Calculated properties

With r²SCAN, we obtain for Pd3ZrSr2Sb4 (space group P-4m2) a compression modulus of 79 GPa.
Calculations on MgZrNi (space group Cmcm) with r²SCAN yield a compression modulus of 77 GPa.
With r2SCAN+U, we obtain for CrCsF4 (space group P-62m) a compression modulus of 36 GPa.
Calculations on Mg2La3Ca (space group P4/mmm) with r²SCAN yield a compression modulus of 28 GPa.
With r²SCAN, we obtain for Ga3PtPdRhSc3 (space group P-6) a compression modulus of 125 GPa.
Calculations on Sr2Ba2As2O (space group I4/mmm) with r2SCAN+rVV10 yield a compression modulus of 49 GPa.
With r2SCAN+rVV10, we obtain for C13H11BrO2 (space group P21) a compression modulus of 14 GPa.
Calculations on Al4InAg3Ba2 (space group P-4m2) with r²SCAN yield a compression modulus of 55 GPa.